orthorhombic Cu2CdGeSe2S2 [Fmm2] | DFT-r2SCAN | isochoric specific heat capacity (298 K) 0.348 kJ/(kg K)
monoclinic ScNbO4 (scandium niobate) [C2/c] | DFT-HSE06 | high-frequency dielectric constant 4.77 | refractive index (RI) 2.18 | linear birefringence 0.143 | sub-bandgap reflectance 0.138 | electronic polarizability αe 8.75 Å³ per formula unit
alpha-GeTe [R3m], holes | HSE06+SOC | 600 K Seebeck coefficient when doped to 1e+18 carriers per cubic centimeter 542 μV K⁻¹ | 600 K Seebeck coefficient when doped to 1e+19 carriers per cubic centimeter 369 μV K⁻¹ | 600 K Seebeck coefficient when doped to 1e+20 carriers per cubic centimeter 188 μV K⁻¹ | 600 K Seebeck coefficient when doped to 1e+21 carriers per cubic centimeter 67 μV K⁻¹
Sm3Au3Sb4 [I-43d] | r2SCAN+rVV10 and r2SCAN | max. longitudinal piezo coefficient e 0.80 C m⁻² | maximum longitudinal piezoelectric strain coefficient 8.3 pC/N | maximum shear piezoelectric coefficient d 14.5 pC/N | unsigned hydrostatic piezo coefficient dh 0.0 pC/N | maximum longitudinal piezoelectric voltage coefficient g33* 31.3 mV m/N | highest thickness coupling coefficient k_t² 1.6 %
CsCl-type ruthenium monosilicide, holes in the valence band | r2SCAN+SOC (remark: The undoped crystal's own electrons and holes change the coefficient by 10 μV/K or more up to 10²⁰ per cm³ at 300 K, up to 10²¹ at 600 K and up to 10²¹ at 900 K, and the second set's often at heavier doping and lower temperature too. Those values, of which some even have their sign reversed, hang on the overlap, and on giving electrons and holes the same relaxation time. HSE06 gives these bands no gap) | max. power factor/τ (T = 300 K) 1.1 ×10¹⁰ W/(m K² s) | max. power factor/τ (T = 600 K) 0.25 ×10¹⁰ W/(m K² s) | max. power factor/τ (T = 900 K) 0.013 ×10¹⁰ W/(m K² s)
hexagonal Y3CuGeS7 [P63] | DFT-r2SCAN | rms thermal displacement of Y atoms parallel to c at 298 K 0.100 Å | 298 K rms displacement ⟨u_⊥c²⟩^(1/2) of yttrium atoms 0.087 Å | rms thermal displacement of Cu atoms parallel to c at 298 K 0.143 Å | 298 K rms displacement ⟨u_⊥c²⟩^(1/2) of copper atoms 0.090 Å | rms thermal displacement of Ge atoms parallel to c at 298 K 0.074 Å | 298 K rms displacement ⟨u_⊥c²⟩^(1/2) of germanium atoms 0.085 Å
SrZn2WN4 [I-42m] | DFT-r2SCAN (remark: without LO-TO splitting) | highest Γ-point phonon frequency 895 cm^-1
monoclinic MnHC2O3 [P21/c] | DFT-r2SCAN | 1D u_rms(Mn) at 0 K 0.049 Å | 1D u_rms(H) at 0 K 0.136 Å | 1D u_rms(C) at 0 K 0.056 Å | 1D u_rms(O) at 0 K 0.066 Å